Simulation summary

crystal & symmetry & system & method & remark & result \\
\hline
monoclinic Ag$_{5}$Au$_{7}$ & C2/m, #12 & Zn on the Ag site (next to 5 Ag and 7 Au), 1 in 15 & r²SCAN & doubtful & D(E) averaged from about 0.4 eV below to about 0.4 eV above E$_{F}$ 0.232 states/eV per atom \\
tetragonal Cu$_{2}$PdTi$_{2}$ & P4/nmm, #129 & neutral Ti-on-Pd antisite, 40-atom cell, from the pure elements & GAM & doubtful: it includes the strain energy of another functional's geometry & defect formation energy 1.85 eV \\
hexagonal RuYP & P$\bar{6}$2m, #189 & Ni on the Ru site, 1 in 9 & PBEsol & - & D(E) averaged from about 0.4 eV below to about 0.4 eV above E$_{F}$ 0.393 states/eV per atom \\
tetragonal Rb₂MoBr₅I & I4mm, no. 107 & - & r²SCAN & - & a-axis length 7.466 angstrom; lattice parameter c 11.31 angstrom \\
ZrPtGe & Pnma & (001) surface, 3.8 Å film & HSE06 & - & D(E) averaged from about 0.2 eV below to about 0.2 eV above E$_{F}$ 0.671 states/eV per atom \\
monoclinic FeCaSbO$_{5}$ & C2/c, #15 & Cd on the Fe site, 1 in 4 & r2SCAN+rVV10 & - & net spin magnetisation per cell 6 μ_B; largest local spin magnetic moment μ$_{spin}$ 3.833 μ_B \\
monoclinic GaAl$_{2}$Cd$_{3}$As$_{3}$Se$_{3}$ & Cm, #8 & - & PBEsol & - & bulk modulus K 61 GPa \\
cubic MnMoNbTa & F$\bar{4}$3m, #216 & neutral Mn-on-Mo antisite, 32-atom cell & r²SCAN & - & D(E) averaged from about 0.4 eV below to about 0.4 eV above E$_{F}$ 0.666 states/eV per atom \\
monoclinic AlZnMg$_{6}$ & C2/m, #12 & neutral missing Mg atom (next to 2 Al, 8 Mg and 2 Zn), 32-atom cell & SCAN & - & D(E) averaged from about 0.4 eV below to about 0.4 eV above E$_{F}$ 0.386 states/eV per atom \\
ScIn2Ga4AlAs8 & Pm & - & LDA & doubtful: it includes the strain energy of another functional's geometry & excess enthalpy over a mechanical mixture of Pm In$_{3}$Ga$_{4}$AlAs$_{8}$ and Pm Sc$_{3}$Ga$_{4}$AlAs$_{8}$ 2.796 meV per atom \\
TiCu2Al & Fm-3m & Ta substituting for Ti, 1 in 8 & PBEsol+DMFT & - & maximum PM-phase persistent d-shell moment 0.172 μ_B; maximum instantaneous local moment of a d shell 1.662 μ_B \\
tetragonal Cu$_{2}$BaO$_{2}$ & I4$_{1}$/amd, #141 & Co on the Cu site, 1 in 12 & vdW-DF & - & energy of substitution 0.62 eV \\
orthorhombic YSO & Cmce, #64 & (110) face, 5.1 Å film & PBEsol & - & computed lowest direct band-gap energy E$_{dir}$ 2.180 eV \\
Ca5Ag2Al & Fmmm & Si substituting for Al, 1 in 4 & HSE06 & - & energy of substitution -0.32 eV \\
ordered MoS$_{0.5}$Se$_{0.5}$Te & - & neutral missing Se atom in a sheet, 36-atom cell & N12-SX & - & computed maximum bandgap in the neighbourhood of the Fermi energy 1.383 eV; computed energy gap between occupied and unoccupied states 1.383 eV \\
tetragonal Al$_{4}$Cu$_{5}$ & I4/mmm, #139 & - & HISS & - & D(E) averaged from about 0.2 eV below to about 0.2 eV above E$_{F}$ 0.203 states/eV per atom \\
monoclinic Ir$_{2}$La$_{5}$O$_{12}$ & C2/m, #12 & neutral missing O atom (site 1 of 4), 38-atom cell & BLYP & doubtful: the average over energy may be far from the value at the Fermi level itself, and can even change the other way & D(E) averaged from about 0.4 eV below to about 0.4 eV above E$_{F}$ 0.420 states/eV per atom \\
monoclinic BeP$_{2}$ & C2/c, #15 & Ir on the P site (site 1 of 5), 1 in 16 & HSE06 & - & a-axis length 10.03 angstrom; b lattice parameter 10.02 angstrom; lattice parameter c 7.907 angstrom; mean dopant–neighbour distance over the 4 closest atoms 2.222 angstrom; change in average atomic volume 0.358 % \\
GeSb2Te4 & R3m & Li substituting for Ge, 1 in 4 & r2SCAN+rVV10 & - & a-axis length 4.215 angstrom; lattice parameter c 42.52 angstrom; mean dopant–neighbour distance over the 3 closest atoms 2.785 angstrom; change in average atomic volume -1.215 % \\
trigonal In$_{3}$Ag$_{8}$Au & P3m1, #156 & neutral In-on-Ag antisite (site 3 of 8), 48-atom cell, from the pure elements & r²SCAN & - & defect formation energy -0.33 eV \\
GaNiFe$_{2}$ inverse Heusler alloy & - & (110) face, 8.0 Å film & r²SCAN & - & total magnetic moment per atom 1.47 μ_B/atom \\
trigonal Al$_{3}$Pd$_{2}$IrY$_{3}$ & P31m, #157 & neutral Y-on-Al antisite, 27-atom cell & PBEsol & - & D(E) averaged from about 0.4 eV below to about 0.4 eV above E$_{F}$ 0.699 states/eV per atom \\
In6GaTe4Se3 & Cm & neutral In vacancy (site 3 of 6), 42-atom cell, from the pure elements & SevenNet-0 (machine-learned potential) & - & defect formation energy 0.33 eV \\
orthorhombic ordered MgSn$_{0.5}$Ge$_{0.5}$N$_{2}$ & Pmn2$_{1}$, #31 & Pb on the Sn site, 1 in 4 & WC & - & computed maximum bandgap in the neighbourhood of the Fermi energy 1.205 eV; computed energy gap between occupied and unoccupied states 1.205 eV \\
trigonal VNb$_{2}$TaN$_{4}$ & P3m1, #156 & - & optPBE-vdW & - & D(E) averaged from about 0.2 eV below to about 0.2 eV above E$_{F}$ 0.130 states/eV per atom \\
monoclinic Cd$_{3}$Mg$_{3}$S$_{2}$Se$_{4}$ & Cm, #8 & neutral missing Mg atom (site 2 of 3), 36-atom cell, from the pure elements & r²SCAN & - & defect formation energy 5.83 eV \\
orthorhombic GaCa$_{2}$Si & Amm2, #38 & (010) face, 8.8 Å film & SevenNet-0 (machine-learned potential) & - & E$_{surf}$ 0.69 J m⁻² \\
Mg2C & Fm-3m & - & SG4 & - & polycrystalline Poisson's ratio ν (Hill average) 0.163; longitudinal wave speed c$_{L}$ in a polycrystal 9.063 km s⁻¹; isotropic aggregate V$_{S}$ 5.753 km s⁻¹; elastic Debye temperature θ$_{D}$ 795.8 K \\
orthorhombic CrMg$_{2}$SrN$_{4}$ & Pmn2$_{1}$, #31 & (110) face, 8.8 Å film & HSE06 & - & electron affinity (EA) 0.95 eV \\
orthorhombic ZnO & Pbca, #61 & (001) face, 8.4 Å film & MACE-MPA-0 (machine-learned potential) & - & E$_{surf}$ 0.99 J m⁻² \\
Ag7HgAl4 & P1 & close pair & OFR2 & - & D(E) averaged from about 0.4 eV below to about 0.4 eV above E$_{F}$ 0.263 states/eV per atom \\
orthorhombic CuRb$_{2}$Br$_{3}$ & Pnma, #62 & S on the Br site (site 1 of 3), 1 in 24 & r²SCAN & - & net spin magnetisation per cell 1 μ_B; largest local spin magnetic moment μ$_{spin}$ 0.318 μ_B \\